First-principles data

[r²SCAN on HSE06 geometries] MgO (Fm-3m), Li on Mg's site next to a vacancy of Mg, charge -1, spin 1, about C2v symmetry, nucleus: O with 5 Mg at 1.99 to 2.06 Å, 3.04 Å from the atom with the most spin, mean of 2 alike: electric quadrupole interaction constant eQV_zz/h of O-17 = 1.06 MHz, ∫(ρ↑ − ρ↓) dV over the atom's Voronoi cell = 0.033 electrons
[r²SCAN on HSE06 geometries] bixbyite Y2O3, germanium replacing yttrium paired with an oxygen vacancy, charge 0, spin 1/2, on the Y site with 6 O at a mean 2.28 Å, about C1 symmetry, nucleus: O with 1 Ge at 1.92 Å and 3 Y at 2.31 to 2.44 Å, 1.92 Å from the atom with the most spin (remark: this charge is never the stable one): electric quadrupole interaction constant eQV_zz/h of O-17 = -3.08 MHz, ∫(ρ↑ − ρ↓) dV over the atom's Voronoi cell = 0.043 electrons
[r²SCAN on HSE06 geometries] HfSiO4 (I41/amd), Cu on Hf's site, charge 0, spin 3/2, about Cs symmetry, nucleus: O with 1 Si at 1.64 Å, 1 Cu at 2.02 Å and 1 Hf at 2.27 Å, 2.02 Å from the atom with the most spin (remark: a lower, rearranged state exists; the ground state is unsure): electric quadrupole interaction constant eQV_zz/h of O-17 = 5.08 MHz, ∫(ρ↑ − ρ↓) dV over the atom's Voronoi cell = 0.135 electrons
[r²SCAN on HSE06 geometries] ferroelectric orthorhombic HfO2, yttrium replacing hafnium paired with yttrium replacing hafnium, charge -1, spin 1/2, about C1 symmetry, nucleus: O with 2 Hf at 2.05 to 2.09 Å and 2 Y at 2.19 to 3.02 Å, 2.67 Å from the atom with the most spin (remark: this charge is never the stable one; the electron may be partly the host's own): electric quadrupole interaction constant eQV_zz/h of O-17 = 1.77 MHz, ∫(ρ↑ − ρ↓) dV over the atom's Voronoi cell = 0.073 electrons
[r²SCAN on HSE06 geometries] α-Al2O3 (R-3c), Cr on Al's site, charge +1, spin 1, about C1 symmetry, nucleus: O with 1 Cr at 1.85 Å and 3 Al at 1.89 to 2.03 Å, 1.85 Å from the atom with the most spin: electric quadrupole interaction constant eQV_zz/h of O-17 = -2.73 MHz, ∫(ρ↑ − ρ↓) dV over the atom's Voronoi cell = 0.010 electrons
[r²SCAN on HSE06 geometries] HfZrO4 (Pc), aluminum replacing zirconium paired with tungsten replacing hafnium, polar orthorhombic phase, Hf and Zr in alternate (001) planes, charge -3, spin 1, about C1 symmetry, nucleus: O with 1 Hf at 2.10 Å, 1 W at 2.11 Å and 2 Zr at 2.14 to 2.20 Å, 2.11 Å from the atom with the most spin: electric quadrupole interaction constant eQV_zz/h of O-17 = -1.50 MHz, ∫(ρ↑ − ρ↓) dV over the atom's Voronoi cell = 0.064 electrons
[r²SCAN on HSE06 geometries] monoclinic ZrO2 (P2_1/c), tantalum replacing zirconium paired with hydrogen in an interstitial position, charge +1, spin 1/2, about C1 symmetry, nucleus: O with 1 H at 1.92 Å, 1 Ta at 2.06 Å and 2 Zr at 2.10 to 2.17 Å, 2.06 Å from the atom with the most spin (remark: this charge is never the stable one): electric quadrupole interaction constant eQV_zz/h of O-17 = -1.59 MHz, ∫(ρ↑ − ρ↓) dV over the atom's Voronoi cell = 0.035 electrons
[r²SCAN on HSE06 geometries] antiferrodistortive SrTiO3, fluorine replacing oxygen paired with magnesium replacing titanium, charge 0, spin 1/2, on the O site with 4 Sr and 2 Ti at a mean 2.49 Å, about C1 symmetry, nucleus: O with 1 Ti at 2.02 Å, 1 Mg at 2.04 Å and 3 Sr at 2.72 to 2.83 Å, with the most spin (remark: this charge is never the stable one; some of the distortion may be the host's own): electric quadrupole interaction constant eQV_zz/h of O-17 = -10.1 MHz, ∫(ρ↑ − ρ↓) dV over the atom's Voronoi cell = 0.574 electrons